r2SCAN + T-matrix and Boltzmann transport gives Ru_B in c-BN (q = +1, n_def = 1 × 10²⁰ cm⁻³, no scattering by free carriers) (remark: this method missed its lab check on dopants that give free carriers; the defect's scattering is probably a little low) an average phonon-defect scattering rate at 3 THz due to force-constant changes only of 0.15 ns⁻¹, an average phonon-defect scattering rate at 4 THz due to force-constant changes only of 0.54 ns⁻¹, an average phonon-defect scattering rate at 6 THz due to force-constant changes only of 3.7 ns⁻¹, an average phonon-defect scattering rate at 8 THz due to force-constant changes only of 21 ns⁻¹, an average phonon-defect scattering rate at 12 THz due to force-constant changes only of 240 ns⁻¹ and an average phonon-defect scattering rate at 16 THz due to force-constant changes only of 110 ns⁻¹.
r2SCAN + T-matrix and Boltzmann transport gives In_Ge in rutile GeO₂ (q = -1, n_def = 1 × 10²⁰ cm⁻³, no scattering by free carriers) (remark: this method missed its lab check on dopants that give free carriers; the defect's scattering is probably a little low) an average phonon-defect scattering rate at 1.5 THz due to force-constant changes only of 0.26 ns⁻¹, an average phonon-defect scattering rate at 2 THz due to force-constant changes only of 0.71 ns⁻¹, an average phonon-defect scattering rate at 3 THz due to force-constant changes only of 5.3 ns⁻¹, an average phonon-defect scattering rate at 4 THz due to force-constant changes only of 73 ns⁻¹, an average phonon-defect scattering rate at 6 THz due to force-constant changes only of 59 ns⁻¹ and an average phonon-defect scattering rate at 8 THz due to force-constant changes only of 83 ns⁻¹.
r2SCAN + T-matrix and Boltzmann transport predicts that Nb on C's site in 3C-SiC (F-43m) (charge +1, Nb relaxed off the site, no free-carrier scattering, 1e20 defects/cm³) (remark: this method missed its lab check on dopants that give free carriers; the defect's scattering is probably a little low) has an average phonon-defect scattering rate at 2 THz due to force-constant changes only of 0.34 ns⁻¹, an average phonon-defect scattering rate at 3 THz due to force-constant changes only of 2.2 ns⁻¹, an average phonon-defect scattering rate at 4 THz due to force-constant changes only of 11 ns⁻¹, an average phonon-defect scattering rate at 6 THz due to force-constant changes only of 240 ns⁻¹, an average phonon-defect scattering rate at 8 THz due to force-constant changes only of 190 ns⁻¹ and an average phonon-defect scattering rate at 12 THz due to force-constant changes only of 140 ns⁻¹.
HSE06 (partly with r2SCAN force constants) + T-matrix and Boltzmann transport predicts that As on O's site in bixbyite In2O3 (Ia-3) (charge +1, As relaxed off the site, no free-carrier scattering, 1e20 defects/cm³) (remark: the same calculation in r2SCAN missed its lab check on dopants that give free carriers; the defect's scattering is probably a little low) has an average phonon-defect scattering rate at 0.5 THz due to force-constant changes only of 0.12 ns⁻¹, an average phonon-defect scattering rate at 1 THz due to force-constant changes only of 2.1 ns⁻¹, an average phonon-defect scattering rate at 1.5 THz due to force-constant changes only of 14 ns⁻¹, an average phonon-defect scattering rate at 2 THz due to force-constant changes only of 61 ns⁻¹, an average phonon-defect scattering rate at 3 THz due to force-constant changes only of 110 ns⁻¹ and an average phonon-defect scattering rate at 4 THz due to force-constant changes only of 99 ns⁻¹.
HSE06 (partly with r2SCAN force constants) + T-matrix and Boltzmann transport gives O on N's site in wurtzite GaN (P63mc) (charge +1, no free-carrier scattering, 1e20 defects/cm³) (remark: the same calculation in r2SCAN missed its lab check on dopants that give free carriers; the defect's scattering is probably a little low) an average phonon-defect scattering rate at 1 THz due to force-constant changes only of 0.0045 ns⁻¹, an average phonon-defect scattering rate at 1.5 THz due to force-constant changes only of 0.026 ns⁻¹, an average phonon-defect scattering rate at 2 THz due to force-constant changes only of 0.097 ns⁻¹, an average phonon-defect scattering rate at 3 THz due to force-constant changes only of 0.86 ns⁻¹, an average phonon-defect scattering rate at 4 THz due to force-constant changes only of 9.3 ns⁻¹ and an average phonon-defect scattering rate at 6 THz due to force-constant changes only of 20 ns⁻¹.
PBEsol (partly with r2SCAN force constants) + T-matrix and Boltzmann transport gives In_Ga in GaP (neutral defects at 1e20 cm⁻³) (remark: the same calculation in r2SCAN missed its lab check) an average phonon-defect scattering rate at 0.5 THz due to force-constant changes only of 0.0011 ns⁻¹, an average phonon-defect scattering rate at 1 THz due to force-constant changes only of 0.021 ns⁻¹, an average phonon-defect scattering rate at 1.5 THz due to force-constant changes only of 0.17 ns⁻¹, an average phonon-defect scattering rate at 2 THz due to force-constant changes only of 1.7 ns⁻¹ and an average phonon-defect scattering rate at 3 THz due to force-constant changes only of 17 ns⁻¹.
PBEsol (partly with r2SCAN force constants) + T-matrix and Boltzmann transport gives Nᵢ in C (Fd-3m) (1 × 10²⁰ cm⁻³ neutral defects, each with 1 unpaired spin) (remark: the same calculation in r2SCAN missed its lab check; leaves out scattering by the defect's spin or reorientation; from a small supercell, whose images affect the defect strongly) an average phonon-defect scattering rate at 4 THz due to force-constant changes only of 0.20 ns⁻¹, an average phonon-defect scattering rate at 6 THz due to force-constant changes only of 1.1 ns⁻¹, an average phonon-defect scattering rate at 8 THz due to force-constant changes only of 4.4 ns⁻¹, an average phonon-defect scattering rate at 12 THz due to force-constant changes only of 48 ns⁻¹, an average phonon-defect scattering rate at 16 THz due to force-constant changes only of 110 ns⁻¹ and an average phonon-defect scattering rate at 24 THz due to force-constant changes only of 80 ns⁻¹.
HSE06 (partly with r2SCAN force constants) + T-matrix and Boltzmann transport gives a vanadium dopant on a silicon site in β-Si₃N₄ (defect conc. 1E20/cm3, q = -1, 2 unpaired e⁻, excl. free-carrier scattering) (remark: the same calculation in r2SCAN missed its lab check on dopants that give free carriers; the defect's scattering is probably a little low; leaves out scattering by the defect's spin or reorientation; this method makes the pure crystal's conductivity far too high) an average phonon-defect scattering rate at 2 THz due to force-constant changes only of 0.86 ns⁻¹, an average phonon-defect scattering rate at 3 THz due to force-constant changes only of 12 ns⁻¹, an average phonon-defect scattering rate at 4 THz due to force-constant changes only of 22 ns⁻¹, an average phonon-defect scattering rate at 6 THz due to force-constant changes only of 160 ns⁻¹, an average phonon-defect scattering rate at 8 THz due to force-constant changes only of 150 ns⁻¹ and an average phonon-defect scattering rate at 12 THz due to force-constant changes only of 110 ns⁻¹.
HSE06 (partly with r2SCAN force constants) + T-matrix and Boltzmann transport gives Hᵢ in GaAs (q = +1, n_def = 1 × 10²⁰ cm⁻³, no scattering by free carriers) (remark: the same calculation in r2SCAN missed its lab check on dopants that give free carriers; the defect's scattering is probably a little low; from a small supercell, whose images affect the defect strongly; rough, as an atom is too loosely held to be harmonic) an average phonon-defect scattering rate at 0.5 THz due to force-constant changes only of 0.052 ns⁻¹, an average phonon-defect scattering rate at 1 THz due to force-constant changes only of 1.3 ns⁻¹, an average phonon-defect scattering rate at 1.5 THz due to force-constant changes only of 21 ns⁻¹, an average phonon-defect scattering rate at 2 THz due to force-constant changes only of 58 ns⁻¹, an average phonon-defect scattering rate at 3 THz due to force-constant changes only of 25 ns⁻¹ and an average phonon-defect scattering rate at 4 THz due to force-constant changes only of 4.7 ns⁻¹.
HSE06 (partly with r2SCAN force constants) + T-matrix and Boltzmann transport gives Y on Ga's site in β-Ga2O3 (C2/m) (octahedral Ga site, neutral, 1e20 defects/cm³) (remark: the same calculation in r2SCAN missed its lab check) an average phonon-defect scattering rate at 1.5 THz due to force-constant changes only of 1.3 ns⁻¹, an average phonon-defect scattering rate at 2 THz due to force-constant changes only of 6.5 ns⁻¹, an average phonon-defect scattering rate at 3 THz due to force-constant changes only of 68 ns⁻¹, an average phonon-defect scattering rate at 4 THz due to force-constant changes only of 63 ns⁻¹ and an average phonon-defect scattering rate at 6 THz due to force-constant changes only of 43 ns⁻¹.
HSE06 (partly with r2SCAN force constants) + T-matrix and Boltzmann transport gives B on Mg's site in MgO (Fm-3m) (neutral, 1 unpaired electron, B relaxed off the site, 1e20 defects/cm³) (remark: the same calculation in r2SCAN missed its lab check; leaves out scattering by the defect's spin or reorientation) an average phonon-defect scattering rate at 2 THz due to force-constant changes only of 0.65 ns⁻¹, an average phonon-defect scattering rate at 3 THz due to force-constant changes only of 3.5 ns⁻¹, an average phonon-defect scattering rate at 4 THz due to force-constant changes only of 14 ns⁻¹, an average phonon-defect scattering rate at 6 THz due to force-constant changes only of 180 ns⁻¹, an average phonon-defect scattering rate at 8 THz due to force-constant changes only of 150 ns⁻¹ and an average phonon-defect scattering rate at 12 THz due to force-constant changes only of 190 ns⁻¹.
r2SCAN + T-matrix and Boltzmann transport predicts that Si_In in ZnInGaO₄ (R3m) (ordered cell, defect charge +1, defect density 1e20 cm⁻³, scattering by free carriers not included) (remark: this method missed its lab check on dopants that give free carriers; the defect's scattering is probably a little low; the real, disordered material conducts heat much less well) has an average phonon-defect scattering rate at 0.5 THz due to force-constant changes only of 0.0066 ns⁻¹, an average phonon-defect scattering rate at 1 THz due to force-constant changes only of 0.10 ns⁻¹, an average phonon-defect scattering rate at 1.5 THz due to force-constant changes only of 0.59 ns⁻¹, an average phonon-defect scattering rate at 2 THz due to force-constant changes only of 1.8 ns⁻¹, an average phonon-defect scattering rate at 3 THz due to force-constant changes only of 39 ns⁻¹ and an average phonon-defect scattering rate at 4 THz due to force-constant changes only of 51 ns⁻¹.
HSE06 (partly with r2SCAN force constants) + T-matrix and Boltzmann transport gives Au_Al in sapphire (Al₂O₃) (q = +2, n_def = 1 × 10²⁰ cm⁻³, no scattering by free carriers) (remark: the same calculation in r2SCAN missed its lab check on dopants that give free carriers; the defect's scattering is probably a little low) an average phonon-defect scattering rate at 2 THz due to force-constant changes only of 0.55 ns⁻¹, an average phonon-defect scattering rate at 3 THz due to force-constant changes only of 3.0 ns⁻¹, an average phonon-defect scattering rate at 4 THz due to force-constant changes only of 9.6 ns⁻¹, an average phonon-defect scattering rate at 6 THz due to force-constant changes only of 48 ns⁻¹, an average phonon-defect scattering rate at 8 THz due to force-constant changes only of 84 ns⁻¹ and an average phonon-defect scattering rate at 12 THz due to force-constant changes only of 140 ns⁻¹.
HSE06 (partly with r2SCAN force constants) + T-matrix and Boltzmann transport predicts that interstitial Mn in wurtzite AlN (P63mc) (charge +1, no free-carrier scattering, 1e20 defects/cm³) (remark: the same calculation in r2SCAN missed its lab check on dopants that give free carriers; the defect's scattering is probably a little low) has an average phonon-defect scattering rate at 2 THz due to force-constant changes only of 0.15 ns⁻¹, an average phonon-defect scattering rate at 3 THz due to force-constant changes only of 0.73 ns⁻¹, an average phonon-defect scattering rate at 4 THz due to force-constant changes only of 2.1 ns⁻¹, an average phonon-defect scattering rate at 6 THz due to force-constant changes only of 16 ns⁻¹, an average phonon-defect scattering rate at 8 THz due to force-constant changes only of 83 ns⁻¹ and an average phonon-defect scattering rate at 12 THz due to force-constant changes only of 91 ns⁻¹.
PBEsol (partly with r2SCAN force constants) + T-matrix and Boltzmann transport gives As_Si in Si (q = +1, n_def = 1 × 10²⁰ cm⁻³, no scattering by free carriers) (remark: the same calculation in r2SCAN missed its lab check on dopants that give free carriers) an average phonon-defect scattering rate at 1 THz due to force-constant changes only of 0.0012 ns⁻¹, an average phonon-defect scattering rate at 1.5 THz due to force-constant changes only of 0.0092 ns⁻¹, an average phonon-defect scattering rate at 2 THz due to force-constant changes only of 0.043 ns⁻¹, an average phonon-defect scattering rate at 3 THz due to force-constant changes only of 1.2 ns⁻¹, an average phonon-defect scattering rate at 4 THz due to force-constant changes only of 9.4 ns⁻¹ and an average phonon-defect scattering rate at 6 THz due to force-constant changes only of 2.6 ns⁻¹.
r2SCAN + T-matrix and Boltzmann transport predicts that Se_Ge in Ge (q = +1, 1 unpaired spin, defect density 1e20 cm⁻³, without phonon-carrier scattering) (remark: this method missed its lab check on dopants that give free carriers; leaves out scattering by the defect's spin or reorientation; sensitive to a small gap between the defect's levels) has an average phonon-defect scattering rate at 0.5 THz due to force-constant changes only of 0.098 ns⁻¹, an average phonon-defect scattering rate at 1 THz due to force-constant changes only of 1.9 ns⁻¹, an average phonon-defect scattering rate at 1.5 THz due to force-constant changes only of 17 ns⁻¹, an average phonon-defect scattering rate at 2 THz due to force-constant changes only of 66 ns⁻¹, an average phonon-defect scattering rate at 3 THz due to force-constant changes only of 28 ns⁻¹ and an average phonon-defect scattering rate at 4 THz due to force-constant changes only of 27 ns⁻¹.
r2SCAN + T-matrix and Boltzmann transport predicts that Sn_Zn in ZnO (q = +2, n_def = 1 × 10²⁰ cm⁻³, no scattering by free carriers) (remark: this method missed its lab check on dopants that give free carriers; the defect's scattering is probably a little low; the change in the bonds probably reaches beyond the atoms calculated) has an average phonon-defect scattering rate at 1.5 THz due to force-constant changes only of 2.8 ns⁻¹, an average phonon-defect scattering rate at 2 THz due to force-constant changes only of 12 ns⁻¹, an average phonon-defect scattering rate at 3 THz due to force-constant changes only of 41 ns⁻¹ and an average phonon-defect scattering rate at 4 THz due to force-constant changes only of 34 ns⁻¹.
PBEsol (partly with r2SCAN force constants) + T-matrix and Boltzmann transport gives Zr_In in InP (q = +1, n_def = 1 × 10²⁰ cm⁻³, no scattering by free carriers) (remark: the same calculation in r2SCAN missed its lab check on dopants that give free carriers; the defect's scattering is probably a little low) an average phonon-defect scattering rate at 0.5 THz due to force-constant changes only of 0.11 ns⁻¹, an average phonon-defect scattering rate at 1 THz due to force-constant changes only of 3.3 ns⁻¹, an average phonon-defect scattering rate at 1.5 THz due to force-constant changes only of 35 ns⁻¹, an average phonon-defect scattering rate at 2 THz due to force-constant changes only of 46 ns⁻¹ and an average phonon-defect scattering rate at 3 THz due to force-constant changes only of 2.1 ns⁻¹.
PBEsol (partly with r2SCAN force constants) + T-matrix and Boltzmann transport gives N_As in AlAs (neutral defects at 1e20 cm⁻³) (remark: the same calculation in r2SCAN missed its lab check) an average phonon-defect scattering rate at 0.5 THz due to force-constant changes only of 0.0037 ns⁻¹, an average phonon-defect scattering rate at 1 THz due to force-constant changes only of 0.11 ns⁻¹, an average phonon-defect scattering rate at 1.5 THz due to force-constant changes only of 1.3 ns⁻¹, an average phonon-defect scattering rate at 2 THz due to force-constant changes only of 8.7 ns⁻¹, an average phonon-defect scattering rate at 3 THz due to force-constant changes only of 92 ns⁻¹ and an average phonon-defect scattering rate at 4 THz due to force-constant changes only of 120 ns⁻¹.
r2SCAN + T-matrix and Boltzmann transport predicts that P_B in cubic BAs (F-43m) (q = +1, 1 unpaired spin, defect density 1e20 cm⁻³, without phonon-carrier scattering) (remark: this method missed its lab check on dopants that give free carriers; leaves out scattering by the defect's spin or reorientation; rough, as its electronic state depends on the k-points) has an average phonon-defect scattering rate at 1.5 THz due to force-constant changes only of 4.3 ns⁻¹, an average phonon-defect scattering rate at 2 THz due to force-constant changes only of 30 ns⁻¹, an average phonon-defect scattering rate at 3 THz due to force-constant changes only of 210 ns⁻¹, an average phonon-defect scattering rate at 4 THz due to force-constant changes only of 78 ns⁻¹, an average phonon-defect scattering rate at 6 THz due to force-constant changes only of 55 ns⁻¹ and an average phonon-defect scattering rate at 8 THz due to force-constant changes only of 53 ns⁻¹.
PBEsol (partly with r2SCAN force constants) + T-matrix and Boltzmann transport gives Zn on Ge's site in zinc-blende GeSi (F-43m) (ordered model, charge -2, no free-carrier scattering, 1e20 defects/cm³) (remark: the same calculation in r2SCAN missed its lab check on dopants that give free carriers; the real, disordered material conducts heat much less well) an average phonon-defect scattering rate at 0.5 THz due to force-constant changes only of 0.0084 ns⁻¹, an average phonon-defect scattering rate at 1 THz due to force-constant changes only of 0.14 ns⁻¹, an average phonon-defect scattering rate at 1.5 THz due to force-constant changes only of 0.89 ns⁻¹, an average phonon-defect scattering rate at 2 THz due to force-constant changes only of 11 ns⁻¹, an average phonon-defect scattering rate at 3 THz due to force-constant changes only of 45 ns⁻¹ and an average phonon-defect scattering rate at 4 THz due to force-constant changes only of 42 ns⁻¹.
HSE06 (partly with r2SCAN force constants) + T-matrix and Boltzmann transport predicts that In_B in cubic BP (neutral defects at 1e20 cm⁻³) (remark: the same calculation in r2SCAN missed its lab check; from a small supercell, whose images affect the defect strongly) has an average phonon-defect scattering rate at 1.5 THz due to force-constant changes only of 0.053 ns⁻¹, an average phonon-defect scattering rate at 2 THz due to force-constant changes only of 0.17 ns⁻¹, an average phonon-defect scattering rate at 3 THz due to force-constant changes only of 0.94 ns⁻¹, an average phonon-defect scattering rate at 4 THz due to force-constant changes only of 3.6 ns⁻¹, an average phonon-defect scattering rate at 6 THz due to force-constant changes only of 97 ns⁻¹ and an average phonon-defect scattering rate at 8 THz due to force-constant changes only of 140 ns⁻¹.